Calculated properties

## YTiIr2Al (I-4m2)
optB88-vdW results
density of states within about 0.4 eV of the Fermi energy: 0.745 states/eV per atom

## YRu6As4 (P-6m2)
r2SCAN+SOC results
density of states within about 0.4 eV of the Fermi energy: 0.512 states/eV per atom

## CaEuFe4Si4 (Cmmm)
HSE results
density of states within about 0.4 eV of the Fermi energy: 0.353 states/eV per atom
DOS spin polarization near EF: 10.79 %
largest single-site spin moment (m_max): 6.864 Bohr magnetons

## Mo4W2Si3 (C2)
AM05 results
density of states within about 0.4 eV of the Fermi energy: 0.498 states/eV per atom

## Pt3Al (Pm-3m), Pb substituting for Al, 1 in 8
GGA-PBEsol results
density of states within about 0.4 eV of the Fermi energy: 0.567 states/eV per atom

## ScCo2 (Fd-3m), neutral Sc monovacancy (VSc), 24-atom cell
HSE results
remark: doubtful: the cells may be in different spin or electronic states, so their differences needn't come from the stated change
density of states within about 0.4 eV of the Fermi energy: 0.333 states/eV per atom
DOS spin polarization near EF: -7.17 %
cell spin magnetic moment: 21.38 Bohr magnetons
largest single-site spin moment (m_max): 2.049 Bohr magnetons

## Ru2PtGa4 (I4/mmm)
WC results
density of states within about 0.4 eV of the Fermi energy: 0.422 states/eV per atom

## IrRhSn (Pnma)
r²SCAN results
density of states within about 0.4 eV of the Fermi energy: 0.604 states/eV per atom
mixing energy relative to Rh2Sn and Ir2Sn in the Pnma structure: 0.856 meV per atom